1. orthorhombic La₄MgAg₃ (space group No. 47): r2SCAN interband ε2 (0.5 eV) 70, interband ε2 (0.75 eV) 37, interband ε2 (1 eV) 24, interband ε2 (1.25 eV) 23, interband ε2 (1.5 eV) 20, interband ε2 (2 eV) 13
2. orthorhombic Sr₂Au₃Zn₂ (space group No. 63): r2SCAN interband ε2 (3 eV) 6.6, interband ε2 (5 eV) 4.9